Simulation summary

Formula; Space group; Case; Method; Remark; Result
TiTaCN; R3m; -; rev-vdW-DF2; -; formation energy -1.23 eV atom⁻¹
Bi5SbSeTe8; -; two-dimensional (2D) nanosheet; PBE; -; theoretical electronic band gap 0.72 eV
Mg2HgZnO4; P4/mmm; -; LDA; -; electronic DOS in a window of about ±0.2 eV centered on the Fermi energy 0.103 states/eV per atom
ordered Ta0.5Nb0.5MoCo6; P-6m2; -; LAK; doubtful; net magnetization 0.50 μB per atom
ordered Zn0.25Cd0.75Se; I-42m; -0.8% uniaxial strain along [110]; LDA; -; theoretical electronic band gap 0.60 eV
Ba2Bi2O5; P2_1/c; -1.2% biaxial strain in the (001) plane; CHGNet 0.3.0 (machine-learned potential); -; average volume per atom 20.2 Å3/atom
LuSiGeNbO8; I-4m2; at 8 GPa; rVV10; -; average volume per atom 11.2 Å3/atom
In3NAs2; P3m1; -; PBEsol; -; electronic DOS in a window of about ±0.2 eV centered on the Fermi energy 0.132 states/eV per atom
CoPd2Ni; Cm; -; PBE; -; net magnetization 0.80 μB per atom
In3P2Sb; Imm2; -; r²SCAN; -; CBM effective mass 0.04 m_e
ordered AlTe0.5Se0.5; -; two-dimensional (2D) nanosheet; rev-vdW-DF2; doubtful; E_vac − E_VBM 5.59 eV
PtNi6Al; P4/mmm; -; PET-OMat-S (machine-learned potential); -; formation energy -0.24 eV atom⁻¹